Simulation summary

We ran WC on trigonal HfKCsF₆ (#156) (remark: without LO-TO splitting) and found that its highest optical phonon frequency at Γ is 590 1/cm. We ran HSE06@PBE on GeSi2O6 (C222) (+0.8% uniaxial strain along [001]) and found that its calculated minimum direct band gap is 6.370 eV.